Simulation summary

According to transition-state theory on rev-vdW-DF2//r²SCAN+rVV10, the reaction CH3S* → CH3* + S* at a full inhibitor layer of methanethiol (bound by MeSH → CH3S* + ½ H2; 6.2 per nm²) on clean TiN(100) (slab cell with a surface area of 1.78 nm²) (remark: r2SCAN+rVV10 missed its lab check on layers' densities and losses) has a Arrhenius activation energy of the forward reaction (250 °C) of 1.74 eV, a log10 of the rate constant of the forward reaction in s⁻¹ (250 °C) of -4.3 and a log10 of the forward rate per site in s⁻¹, ignoring the reverse reaction (250 °C) of -4.3.
At the transition-state theory on optB88-vdW//r²SCAN+rVV10 level, the reaction C2H3O2* → C2H3O* + O* at a full inhibitor layer of acetic acid (bound by AcOH → C2H3O2* + ½ H2; 7.4 per nm²) on bare W(110) (1.48 nm² cell) (remark: r2SCAN+rVV10 missed its lab check on layers' densities and losses) shows a Arrhenius activation energy of the forward reaction (250 °C) of 2.12 eV, a log10 of the rate constant of the forward reaction in s⁻¹ (250 °C) of -7.2 and a log10 of the forward rate per site in s⁻¹, ignoring the reverse reaction (250 °C) of -7.2.
According to transition-state theory on r²SCAN+rVV10, the reaction C2H2N3* + H* → triazole at a full inhibitor layer of 1,2,4-triazole (bound by triazole + OH* → C2H2N3* + H2O; 4.2 per nm²) on a-HfO2 with an OH site density of 6.7 sites/nm² (slab cell with a surface area of 1.19 nm²) (remark: this method missed its lab check on layers' densities and losses; one patch of a glass that a learned potential made; other bonds change too) has a Arrhenius activation energy of the forward reaction (250 °C) of 1.09 eV, a log10 of the prefactor of the forward reaction in s⁻¹ (250 °C) of 13.7, a log10 of the rate constant of the forward reaction in s⁻¹ (250 °C) of 3.2, a log10 of the reverse rate constant in s⁻¹ (250 °C) of 5.7, a Arrhenius activation energy of desorption of the gaseous product (250 °C) of 1.48 eV and a log10 of the prefactor of desorption of the gaseous product in s⁻¹ (250 °C) of 17.3.
According to transition-state theory on rev-vdW-DF2//r²SCAN+rVV10, the reaction C6H5S* + H* → PhSH at a full inhibitor layer of benzenethiol (bound by PhSH + NH2* → C6H5S* + NH3; 3.4 per nm²) on a-Si3N4 surface bearing 4.3 NH2 groups and 4.3 NH groups per nm² (slab cell with a surface area of 1.16 nm²) (remark: r2SCAN+rVV10 missed its lab check on layers' densities and losses; from a constrained structure, not a true saddle; its edge-sharing tetrahedra may be unusually reactive; one patch of a glass that a learned potential made; the slab has a lower form; with estimated vibrations) has a Arrhenius activation energy of the forward reaction (250 °C) of 2.72 eV, a log10 of the rate constant of the forward reaction in s⁻¹ (250 °C) of -12.7 and a log10 of the reverse rate constant in s⁻¹ (250 °C) of 11.5.
At the transition-state theory on r²SCAN+rVV10 level, the reaction C4H9S* → C4H8 + SH* at a full inhibitor layer of butanethiol (bound by BuSH → C4H9S* + ½ H2; 5.9 per nm²) on clean Mo(110) surface (slab cell with a surface area of 1.54 nm²) (remark: this method missed its lab check on layers' densities and losses; a higher saddle may lie on the way; with estimated vibrations) shows a Arrhenius activation energy of the forward reaction (250 °C) of 1.67 eV, a log10 of the prefactor of the forward reaction in s⁻¹ (250 °C) of 13.2, a log10 of the rate constant of the forward reaction in s⁻¹ (250 °C) of -2.9 and a log10 of the reverse rate constant in s⁻¹ (250 °C) of 7.7.
According to transition-state theory on rev-vdW-DF2//r²SCAN+rVV10, the reaction C3H7O* + H* → iPrOH at a full inhibitor layer of isopropanol (bound by iPrOH + OH* → C3H7O* + H2O; 3.6 per nm²) on amorphous Al2O3 with 7.2 OH per nm² (1.11 nm² cell) (remark: r2SCAN+rVV10 missed its lab check on layers' densities and losses; one patch of a glass that a learned potential made; the slab has a lower form) has a Arrhenius activation energy of the forward reaction (250 °C) of 0.73 eV, a log10 of the rate constant of the forward reaction in s⁻¹ (250 °C) of 5.6, a log10 of the reverse rate constant in s⁻¹ (250 °C) of 9.6, a Arrhenius activation energy of desorption of the gaseous product (250 °C) of 0.90 eV and a log10 of the rate constant of desorption of the gaseous product in s⁻¹ (250 °C) of 9.0.
According to transition-state theory on HSE06-D3(BJ)//r²SCAN+rVV10, the reaction C6H4N3* + H* → benzotriazole at a full inhibitor layer of benzotriazole (bound by benzotriazole + OH* → C6H4N3* + H2O; 2.1 per nm²) on amorphous SiO2 with 4.1 OH per nm² (1.45 nm² cell) (remark: r2SCAN+rVV10 missed its lab check on layers' densities and losses; one patch of a glass that a learned potential made; the saddle covers only part of the step; the slab has a lower form) has a Arrhenius activation energy of the forward reaction (250 °C) of 1.88 eV, a log10 of the rate constant of the forward reaction in s⁻¹ (250 °C) of -5.2 and a log10 of the reverse rate constant in s⁻¹ (250 °C) of 12.7.
At the transition-state theory on optB88-vdW//r²SCAN+rVV10 level, the reaction C4H9S* → C4H8 + SH* at a full inhibitor layer of butanethiol (bound by BuSH + NH2* → C4H9S* + NH3; 3.4 per nm²) on Si(100)-(2×1), with one NH2 and one H on each dimer, and every NH2 on the same side of the row (1.18 nm² cell) (remark: r2SCAN+rVV10 missed its lab check on layers' densities and losses) shows a Arrhenius activation energy of the forward reaction (250 °C) of 2.23 eV, a log10 of the rate constant of the forward reaction in s⁻¹ (250 °C) of -6.7, a log10 of the reverse rate constant in s⁻¹ (250 °C) of -3.7, a Arrhenius activation energy of desorption of the gaseous product (250 °C) of 0.52 eV and a log10 of the rate constant of desorption of the gaseous product in s⁻¹ (250 °C) of 10.5.
At the transition-state theory on HSE06-D3(BJ)//r²SCAN+rVV10 level, the reaction BuPO3H2* → BuPO3H2 at a full inhibitor layer of butylphosphonic acid (bound by BuPO3H2 + OH* → PC4H10O3* + H2O; 3.4 per nm²) on a-TiO2 with an OH site density of 4.1 sites/nm² (slab cell with a surface area of 1.46 nm²) (remark: r2SCAN+rVV10 missed its lab check on layers' densities and losses; from a constrained structure, not a true saddle; one patch of a glass that a learned potential made; with estimated vibrations) shows a Arrhenius activation energy of the forward reaction (250 °C) of 0.07 eV and a log10 of the rate constant of the forward reaction in s⁻¹ (250 °C) of 12.8.
At the transition-state theory on r²SCAN+rVV10 level, the reaction C4H9S* → C4H8 + SH* at a full inhibitor layer of butanethiol (bound by BuSH → C4H9S* + ½ H2; 6.1 per nm²) on clean Cu(111) surface (slab cell with a surface area of 1.48 nm²) (remark: this method missed its lab check on layers' densities and losses; a higher saddle may lie on the way; its electronic state is in doubt; with estimated vibrations) shows a Arrhenius activation energy of the forward reaction (250 °C) of 1.98 eV, a log10 of the prefactor of the forward reaction in s⁻¹ (250 °C) of 13.0 and a log10 of the rate constant of the forward reaction in s⁻¹ (250 °C) of -6.1.
According to transition-state theory on rev-vdW-DF2//r²SCAN+rVV10, the reaction C6H11O* + H* → C6H12O at a full inhibitor layer of 3-hexyne (bound by hexyne + H* → C6H11*; 2.8 per nm²) on Cu2O(100) with 5.6 bridging OH per nm² (a model of copper's native oxide) (1.43 nm² cell) (remark: r2SCAN+rVV10 missed its lab check on layers' densities and losses) has a Arrhenius activation energy of the forward reaction (250 °C) of 1.35 eV, a log10 of the rate constant of the forward reaction in s⁻¹ (250 °C) of -0.8, a log10 of the reverse rate constant in s⁻¹ (250 °C) of 12.7, a Arrhenius activation energy of desorption of the gaseous product (250 °C) of 1.14 eV and a log10 of the rate constant of desorption of the gaseous product in s⁻¹ (250 °C) of 8.2.
At the transition-state theory on optB88-vdW//r²SCAN+rVV10 level, the reaction C6H6N* + H* → aniline at a full inhibitor layer of aniline (bound by aniline + OH* → C6H6N* + H2O; 2.7 per nm²) on model native oxide of Mo: a-MoO3, 4.1 OH nm⁻² (slab cell with a surface area of 1.46 nm²) (remark: r2SCAN+rVV10 missed its lab check on layers' densities and losses; from a constrained structure, not a true saddle; one patch of a glass that a learned potential made; with estimated vibrations) shows a Arrhenius activation energy of the forward reaction (250 °C) of 0.65 eV and a log10 of the rate constant of the forward reaction in s⁻¹ (250 °C) of 7.2.